First-principles data

Calculations on Rb2Pu2HfSe6 (space group C2/m) with r2SCAN+rVV10 yield an average Bader charge of Rb of 0.81 e, an average Bader charge of Pu of 1.73 e, an average Bader charge of Hf of 2.13 e and an average Bader charge of Se of -1.20 e. With r2SCAN+rVV10, we obtain for 1T-chromium ditelluride an average Bader charge of Cr of 0.93 e and an average Bader charge of Te of -0.46 e.